cassiterite (tin dioxide), defect pair of Nb replacing Sn and Zn replacing Sn, charge 0, spin 1/2, about Cs symmetry, nucleus: Sn with 6 O at 2.01 to 2.08 Å, 4.7 Å from the atom with the most spin by hybrid DFT (HSE06) (remark: the isotropic part lacks core polarization) → ¹¹⁹Sn isotropic hyperfine parameter 14.7 MHz, anisotropic ¹¹⁹Sn hyperfine coupling constant b (A∥ = a + 2b) 0.33 MHz